DFT results

r²SCAN run on Ru₂Ir₂Co₃ [#8] finished: net magnetization = 0.9 μB per atom